Calculated properties

According to r2SCAN, cubic CsCrN2 in Fd-3m has a local magnetic moment on Cr of 0.99 μB and a local magnetic moment on N of -0.14 μB. According to r2SCAN+U, Ba2Cu3CmO6 in P4/mmm has a mean atomic volume of 15 Å³/atom.